First-principles data

When rhombohedral AlGeAs (R3m) is calculated with DFT-r2SCAN, the shear modulus is 47 GPa and the Young's modulus is 116 GPa.
When tetragonal SrCu2As2 (I4/mmm) is calculated with r2SCAN+rVV10, for the best-conducting or the mean polarisation (remark: above a zero of ε1 at 1.15 eV that is too damped to count), the energy of the lowest plasmon for the best-conducting or the mean polarisation is 14.72 eV.
We ran DFT-r2SCAN on monoclinic Y3Te2S2 (C2/m) and found that its volume is 28.1 Å³ per atom.
We ran DFT-HSE06 on orthorhombic distrontium cerium oxide (Sr2CeO4) (Pbam) and found that its energy of formation is -3.11 eV per atom.
When orthorhombic HoNi2B (Pnma) is calculated with phonons alone in r2SCAN, at 300 K, the mean free path of electrons at 300 K in r2SCAN is 1.7 nm.
We ran DFT-r2SCAN on the (1 0 1) surface plane of tetragonal YGa6 (P4/nbm) and found that its work function is 3.97 eV.
When ZrSeS2 (P21/m) is calculated with r2SCAN+rVV10, the lattice thermal conductivity along a at 300 K by the Boltzmann equation in r2SCAN is 9.43 W/(m K), the lattice thermal conductivity along b at 300 K by the Boltzmann equation in r2SCAN is 22.77 W/(m K), the lattice thermal conductivity along c at 300 K by the Boltzmann equation in r2SCAN is 1.73 W/(m K), the free path beyond which half of the heat is carried at 300 K by the Boltzmann equation in r2SCAN is 63.8 nm, the mean lattice thermal conductivity with one isotope of each element at 300 K by the Boltzmann equation in r2SCAN is 11.56 W/(m K) and the share of the heat-carrying phonons' scattering that is by four-phonon collisions at 300 K by the Boltzmann equation in r2SCAN is 8.5 %.
When sulvanite-type copper tantalum sulfide (P-43m) (temperature: 300) is calculated with Boltzmann equation in PET-MAD, on a structure that the potential relaxed and DFT didn't, the share of the lattice thermal conductivity that is tunnelling between modes at 300 K by the Boltzmann equation in a learned potential is 2.56 %, the share of the heat-carrying phonons' scattering that is by four-phonon collisions at 300 K by the Boltzmann equation in a learned potential is 12.2 %, the free path beyond which half of the heat is carried at 300 K by the Boltzmann equation in a learned potential is 68.3 nm, the lattice thermal conductivity along a at 300 K by the Boltzmann equation in a learned potential is 4.21 W/(m K), the lattice thermal conductivity along b at 300 K by the Boltzmann equation in a learned potential is 4.21 W/(m K) and the lattice thermal conductivity along c at 300 K by the Boltzmann equation in a learned potential is 4.21 W/(m K).
When Mg2RuH6 (Fm-3m) is calculated with r2SCAN+rVV10, the energy of formation is -0.41 eV per atom.
When C4N6 (Cmce) is calculated with r2SCAN+rVV10, the density is 1.65 g/cm³, the energy above competing phases is 712 meV/atom and the cohesive energy is 5.28 eV/atom.
We ran DFT-r2SCAN on orthorhombic Hf3CdN (Cmcm) and found that its net moment is 0.00 μB per atom.
We ran DFT-r2SCAN on hexagonal CaAlGeH (P6_3mc) and found that its energy of formation is -0.57 eV per atom.
We ran r2SCAN+rVV10 on rhombohedral CdGa4Sb4Se (R3m) and found that its density is 5.59 g/cm³, its energy above competing phases is 7 meV/atom and its cohesive energy is 3.04 eV/atom.
We ran r2SCAN+rVV10 on RuC4O4 (Ibam) and found that its calculated band gap is 2.45 eV.
When hexagonal aluminium diboride (AlB2) (P6/mmm) is calculated with DFT-PBEsol, the bulk modulus is 191 GPa. In the lab, AlB2 (P6/mmm) shows a bulk modulus of 170 GPa.
When monoclinic K3Ag2 (C2/c) is calculated with revTPSS, the net moment is 0.00 μB per atom.